Compound	Symmetry	Method	Remark	ΔE_mix vs. R-3m ScRh4In3 and R-3m ScPt4In3 [meV/atom]
ScRh2Pt2In3	Cm	PBEsol	-	-2.261
Sc2Pt7RhIn6	Pm	HSE06	doubtful: the cell and its end members may not have kept one structure	8.429